First-principles data

RuPdGe₂ (P2₁)
functional: SevenNet-0 (machine-learned potential)
bulk modulus: 95 GPa

Hf₂N₂ClBr (R3m)
functional: LDA
bulk modulus: 63 GPa